First-principles data

- a-InGaZnO$_{4}$ obtained at a quenching rate of 270 K ps⁻¹, O atom (bonded to 1 In, 1 Ga and 2 Zn; 3.35 Å from the defect) at an O vacancy (charge 0; the missing O was bonded to 1 In, 2 Ga and 1 Zn; nearest metals Ga at 1.5 Å, Zn at 1.7 Å, Ga at 2.4 Å, In at 2.5 Å and In at 3.5 Å): r2SCAN meta-GGA (remark: such values missed their lab check; a learned potential made the glass) ¹⁷O QCC (C_Q) 2.83 MHz, asymmetry parameter η of the electric field gradient tensor 0.55